Computed values

We ran PBE on Li$_{4}$ScSi$_{4}$Y in P4/mmm and found that its magnetic moment is 0.00 μB/atom.
We ran r2SCAN on Gd5Ga3 in I4/mcm and found that its density is 7.82 g/cm³, its energy above competing phases is 1 meV/atom, its cohesive energy is 4.12 eV/atom and its states at Fermi level is 0.86 per eV per atom.